DFT results

Nb3Rh2Ti (P4mm, no. 99); r²SCAN; lowest zone-center optical phonon frequency (negative if imaginary): 68.03 cm⁻¹